Simulation summary

## Bi2Se2Te (R3m)
LDA results
energy relative to the Pm structure: -30.28 meV/atom
shear modulus (Hill average): 26.90 GPa
Young's modulus (Hill average): 67.16 GPa
Poisson's ratio (Hill average): 0.248